compound  system  theory  remark  shortest Hf–Cl bond length [angstrom]  max. Hf-Cl bond distance [angstrom]  r(Hf_ads–O_surf) [angstrom]  height relative to the topmost heavy atom of the surface before adsorption [angstrom]
dried amorphous SiO2, with strained, exposed Si and 1.4 free OH per nm²  Hf atom (bonded to 4 Cl, and to O of the surface) of intact adsorbed HfCl4, coverage 0.69 per nm²  r²SCAN+rVV10  one small patch, and a learned potential made the glass; the surface is metastable, as it has a lower form; at best metastable, as a reacted form is lower  2.31  2.36  2.30  0.5